crystal  case  theory  remark  ¹⁷O QCC (C_Q) [MHz]  EFG asymmetry parameter η
low-density a-InGaZnO$_4$ model with ρ = 4.75 g·cm⁻³  O atom (bonded to 3 Ga and 1 Zn at 1.93 to 2.10 Å), pristine structure from quench run 2  r²SCAN  such values missed their lab check; a learned potential made the glass; the sign means little, as η is near 1  -1.60  0.91